{"compound": "TaNbCr4", "space_group": "I-4m2", "method": "BEEF-vdW", "remark": "doubtful: it includes the strain energy of another functional's geometry", "energy of mixing ΔE_mix (reference states: TaCr2 and NbCr2, both in space group Fd-3m) [meV atom⁻¹]": -0.091}